We ran r2SCAN on N at an interstitial site paired with a Ta-for-Hf substitution in baddeleyite-type hafnium(IV) oxide (charge 0, on the O site with 3 Hf at 2.04 to 2.14 Å, atom: O with 1 N at 1.49 Å, 1 Ta at 2.02 Å and 2 Hf at 2.18 to 2.67 Å, part of the defect) and found that its ground-state q_Bader(O) is -0.82 e.
When H at an interstitial site paired with an Y-for-La substitution in A-lanthanum sesquioxide (q = -1) is calculated with r2SCAN, the Bader charge on a single O atom at 0.2 Å from the defect centre is -1.38 e, the Bader charge on a single La atom at 2.2 Å from the defect centre is 2.07 e, the Bader charge on a single La atom at 2.3 Å from the defect centre is 2.06 e, the Bader charge on a single La atom at 2.4 Å from the defect centre is 2.07 e, the Bader charge on a single O atom at 2.7 Å from the defect centre is -1.38 e and the avg. Bader charge (2 O sites, 2.9 Å from defect center) is -1.36 e.
When a surface O atom (bonded to 3 Zr, and to Si of the adsorbate; 1.0 Å below the adsorbate-free surface's top heavy atom) beside intact adsorbed trisilylamine on hydroxylated m-ZrO2(-111) at a bridging OH coverage of 4.5 nm⁻² (adsorbate coverage of 0.75 per nm²) is calculated with r2SCAN on r2SCAN+rVV10 geometries, the Bader atomic charge q(O) in the electronic ground state is -1.46 e and the Bader charge of O with the core hole (hole charge included) is -0.90 e.
We ran r2SCAN on r2SCAN+rVV10 geometries on an O atom (in C4H10GaO3; bonded to C and O) of the adsorbed product of the step O-GaEt2* + O3 → O-GaEt(CH2CH2-OOOH)* (earlier: GaEt3 binds at O-H and loses Et as C2H6) on α-cristobalite SiO2(101) slab with single (Q3) silanols at a coverage of 4.9 nm⁻² (adsorbate coverage of 0.61 per nm²) (remark: the product may have lower forms) and found that its Bader atomic charge q(O) in the electronic ground state is -0.55 e.
When an O atom (bonded to C and Al; accepting an H bond from O; one of 3 alike) of intact adsorbed Al(OMe)3 on α-Al2O3 (0001) (hydroxylated, bridging OH: 15.3 nm⁻²) (adsorbate coverage of 0.73 per nm²) is calculated with r2SCAN on r2SCAN+rVV10 geometries, the Bader atomic charge q(O) in the electronic ground state is -1.38 e, the Bader charge of O with the core hole (hole charge included) is -0.77 e, the increase in the adsorbate's Bader electron population with the core hole (an overestimate of the charge transfer) is 0.10 and the range of initial-state O 1s core-level shifts among like atoms (max − min) is 0.39 eV.
When Zr on Ga's site next to interstitial O in beta-Ga2O3 (C2/m) (charge -1, on the Ga site with 6 O at 1.94 to 2.07 Å, atom: O with 2 Ga at 1.91 to 1.92 Å, 1 Zr at 2.04 Å and 4 O at 2.29 to 2.46 Å, part of the defect) is calculated with r2SCAN, the ground-state q_Bader(O) is -1.26 e.